First-principles data

We ran r2SCAN on K6RuF12 (R-3) and found that its net magnetic moment μ is 0.21 μB per atom.
When CuMnFe4O8 (F-43m) is calculated with r2SCAN+U, the net magnetic moment μ is 1.00 μB per atom.
When Rb2TaBr4Cl2 (C2/m, #12) is calculated with r2SCAN+rVV10, the net magnetic moment μ is 0.00 μB per atom.
When TiVWMn (F-43m, #216) is calculated with r2SCAN, the net magnetic moment μ is 0.44 μB per atom.
We ran r2SCAN+U on mullite-type BiMn2O5 and found that its net magnetic moment μ is 0.00 μB per atom.
We ran r2SCAN+rVV10 on V2TeSe3 (Pm, #6) and found that its net magnetic moment μ is 0.42 μB per atom.
We ran r2SCAN+rVV10 on YbSe4Cl6 (P-1, #2) and found that its net magnetic moment μ is 0.00 μB per atom.
When Y2Co3P4 (P-4m2) is calculated with r2SCAN, the net magnetic moment μ is 0.08 μB per atom.
We ran r2SCAN+U on CuRuO4 (P2_1/c, #14) and found that its net magnetic moment μ is 0.11 μB per atom.
We ran r2SCAN+U on Ce2I3Cl3 (P-6, #174) and found that its net magnetic moment μ is 0.25 μB per atom.
When TiVO3 (R3c, #161) is calculated with r2SCAN+U, the net magnetic moment μ is 0.00 μB per atom.
We ran r2SCAN+rVV10 on Mn3Sb4(N2H4)2(OH)2S8 (P-1, #2) and found that its net magnetic moment μ is 0.00 μB per atom.
When CeScBr6 (P-31m) is calculated with r2SCAN+rVV10, the net magnetic moment μ is 0.12 μB per atom.
We ran r2SCAN+rVV10 on Tl3Pb2UTe6 (C2/m, #12) and found that its net magnetic moment μ is 0.00 μB per atom.
When Tl3Mn2UTe6 (C2/m, #12) is calculated with r2SCAN+rVV10, the net magnetic moment μ is 0.00 μB per atom.
We ran r2SCAN on Y3Co2Ge3 (Cmcm, #63) and found that its net magnetic moment μ is 0.00 μB per atom.
When La4GaSbO (Cmcm, #63) is calculated with r2SCAN+rVV10, the net magnetic moment μ is 0.21 μB per atom.
We ran r2SCAN+rVV10 on Cr3RhTe8 (R-3m, #166) and found that its net magnetic moment μ is 0.64 μB per atom.
When CoNi8 (I4/mmm, #139) is calculated with r2SCAN, the net magnetic moment μ is 0.84 μB per atom.
We ran r2SCAN+U on Na6Ca3Mn(CO3)6F2 (P1) and found that its net magnetic moment μ is 0.14 μB per atom.
We ran r2SCAN+U on Ni2ScTaO6 (R3, #146) and found that its net magnetic moment μ is 0.00 μB per atom.
When Ga2CrTe4 (P-3m1, #164) is calculated with r2SCAN+rVV10, the net magnetic moment μ is 0.53 μB per atom.
When CrRuZn2 (P4mm, #99) is calculated with r2SCAN, the net magnetic moment μ is 0.00 μB per atom.
We ran r2SCAN+U on Sr2CuIrO6 (I4/m, #87) and found that its net magnetic moment μ is 0.00 μB per atom.